First-principles data

We ran r²SCAN+rVV10 on SrGa2Se4 in I422 and found that its elastic stiffness constant C11 is 54.3 GPa, its elastic stiffness constant C12 is 24.0 GPa, its elastic stiffness constant C13 is 19.4 GPa, its elastic stiffness constant C33 is 102 GPa, its elastic stiffness constant C44 is 24.3 GPa and its elastic stiffness constant C66 is 21.3 GPa. We ran r2SCAN on Ta2VMo6 in C2/m, #12 and found that its elastic stiffness constant C11 is 364 GPa, its elastic stiffness constant C12 is 183 GPa, its elastic stiffness constant C13 is 200 GPa, its elastic stiffness constant C22 is 382 GPa, its elastic stiffness constant C23 is 188 GPa and its elastic stiffness constant C33 is 363 GPa.